{"formula": "Ni2Si", "sg": "Pnma", "case": "migration of the fluorine interstitial, highest-energy TS for 3D migration, F coordination: 2 Si + 4 Ni", "xc": "DFT-r2SCAN", "shortest F-Si distance [Å]": 1.85, "shortest F-Ni distance [Å]": 2.00, "distance of F from the nearest ideal Si site [Å]": 1.50, "length of F's hop [Å]": 1.06}
{"formula": "amorphous SiBCN with 8% H (modelled as Si28B24N54C8H10)", "case": "reaction Si-N + HF → Si-F + H-N of one molecule with one Si-N bond, at one 1.78 Å bond picked as typical, with the attacked Si bonded to 4 N, and the leaving N to 3 Si at angles of 111° and 122° to the bond, in the product", "xc": "r²SCAN+rVV10", "remark": "the glass is a bond-switching model", "Bader charge of the attacked Si [e]": 3.10, "Bader charge of the leaving N [e]": -1.99, "Bader charge of the molecule's F [e]": -0.88, "Bader charge of the transferred H [e]": 0.45}
{"formula": "a single Cl adatom on Mo(110)", "xc": "r²SCAN+rVV10", "distance to the nearest Mo atom (at the easiest hop's saddle) [Å]": 2.49, "height above the clean surface's outermost atom (at the easiest hop's saddle) [Å]": 2.11, "Bader charge (at the easiest hop's saddle) [e]": -0.63, "magnitude of its Hirshfeld spin moment (at the easiest hop's saddle) [μB]": 0.00}
{"formula": "Si(110):H with one H on every top-layer Si atom, after uptake of 4.8 HF per nm²", "case": "removal of one surface atom as SiF4(g), in-plane supercell area: 1.25 nm2", "xc": "r²SCAN+rVV10", "remark": "not checked against measurements; a rebuilt layer, which a real surface needn't reach; an upper bound", "removal energy (at the easiest site found, with any ligands taken from the surface) [eV]": 2.23}
{"formula": "first transition state in the aqueous cleavage of the Ge-O bond of GeH3-OH by HCl", "case": "3 further explicit waters, etchant at 1 mol/L, its parts already together, associative path; at this point: Ge-Cl forms and 2 H transfers", "xc": "ωB97M-V/SMD//B3LYP-D4", "Ge-O Wiberg bond order (bond to the leaving group)": 0.63, "intrinsic atomic orbital charge on the central Ge [e]": 0.77, "intrinsic atomic orbital charge on the leaving O [e]": -0.85, "Ge-Cl Wiberg bond order (forming bond)": 0.14}
{"formula": "gaseous TeH(NEtMe)", "case": "name: (ethylmethylamido)hydridotellurium", "xc": "ωB97M-V//ωB97X-D3(BJ)", "Te 5p share of the extra electron's orbital in the fragmented anion [%]": 96, "root-mean-square radius of the extra electron's orbital in the fragmented anion [Å]": 1.8}
{"formula": "free-standing (111) slab of polar orthorhombic (Pca21) HfO2 with 3 cation layers", "case": "polar along c, each face carrying 4 H2O per 45 Å² surface cell", "xc": "HSE06 on r²SCAN+rVV10 geometries", "remark": "not checked against measurements; some molecules are loosely bound and turn easily; sensitive to the arrangement of H; the k-mesh can miss a band edge", "ionisation energy (polarization's positive face) [eV]": 5.88, "ionisation energy (polarization's negative face) [eV]": 8.44, "electron affinity (polarization's positive face) [eV]": 0.89, "electron affinity (polarization's negative face) [eV]": 3.44, "calculated band gap (counting any surface states) [eV]": 5.0}
{"formula": "gas-phase reaction Al(CH3CH(CH3)O)(N(CH3)2)2 → AlH(CH3CH(CH3)O)(N(CH3)2) + CH3NCH2", "xc": "RPBE//PBE0-D3(BJ)", "remark": "not checked against measurements", "reaction enthalpy at 298 K [kJ/mol]": 112.1}